Li-La-Al compound LiLaAl$_3$ in I-4m2, No. 119 / PBE / formation energy -0.4 eV per atom